First-principles data

RS-DDH+SOC gives Li4Pb2S5O (space group Cm) (fixed Li4Ge2S5O cell) a calculated E_g^dir of 1.562 eV.
GGA-PBEsol predicts that In2GaN3 (space group P-4m2) (remark: without LO-TO splitting) has a highest Γ-point phonon frequency of 611 cm⁻¹.